[r2SCAN+rVV10] cubic spinel zinc gallium oxide: energy of formation = -2.1 eV per atom
[r²SCAN] Al2BaSi2 in I4/mmm, #139: energy of formation = -0.4 eV per atom